DFT-HSE06 gives a Br dopant on a F site in tetragonal magnesium difluoride a closest bromine–fluorine distance, charge state +4 of 1.82 Å, an off-centre displacement of the Br atom at charge +4 of 1.39 Å, a closest bromine–fluorine distance, charge state +3 of 1.81 Å, an off-centre displacement of the Br atom at charge +3 of 2.12 Å, a closest bromine–fluorine distance, charge state +2 of 1.87 Å and an off-centre displacement of the Br atom at charge +2 of 2.11 Å.
DFT-HSE06 gives a Br dopant on a F site in alpha-aluminum trifluoride in R-3c a closest bromine–fluorine distance, charge state +3 of 1.98 Å, an off-centre displacement of the Br atom at charge +3 of 1.47 Å, a closest bromine–fluorine distance, charge state +2 of 2.01 Å, an off-centre displacement of the Br atom at charge +2 of 1.21 Å, a closest bromine–aluminum distance, charge state +1 of 2.43 Å and an off-centre displacement of the Br atom at charge +1 of 0.87 Å.